Computed values

indium gallium zinc oxide (InGaZnO₄) in P2/m, Ga vacancy neighboring In-site Sn (VGa–SnIn), ordered alloy phase
functional: DFT-HSE06
remark: Sn_In–v_Ga(+2) can rearrange into a lower defect; the host may rearrange around Sn_In–v_Ga(+2); the host may rearrange around v_Ga(0); v_Ga can rearrange into a lower defect
complex binding energy for Sn(In) (q = +1) + V(Ga) (q = 0) + h⁺ → (Sn(In)-V(Ga)) (q = +2) (positive if bound): 0.40 eV

wurtzite aluminium nitride in P6₃mc, H at an interstitial site neighboring Al-site Y (Hᵢ–Y(Al))
functional: DFT-HSE06
complex binding energy for Y(Al) (q = 0) + Hᵢ (q = +1) → (Y(Al)-Hᵢ) (q = +1) (positive if bound): 0.79 eV
complex binding energy for Y(Al) (q = 0) + Hᵢ (q = -1) → (Y(Al)-Hᵢ) (q = -1) (positive if bound): 0.46 eV

α-quartz SiO2 in P3221, As on Si's site next to Hf on Si's site
functional: PBE0
remark: As_Si–Hf_Si(-1) has rearranged away from the named sites; the host may rearrange around As_Si–Hf_Si(-1)
complex binding energy for As(Si) (q = -1) + Hf(Si) (q = 0) → (As(Si)-Hf(Si)) (q = -1) (positive if bound): 1.17 eV

β-gallia, Ga-site Zr neighboring Ga-site Fe (ZrGa–FeGa)
functional: DFT-HSE06
complex binding energy for Fermi level at the host's own trapped hole's level (positive if bound): -0.35 eV
complex binding energy for EF = Ev + Eg/2 (positive if bound): 0.05 eV
complex binding energy for n-type limit, EF = Ec (positive if bound): 0.64 eV
complex binding energy for neutral defects (positive if bound): 1.03 eV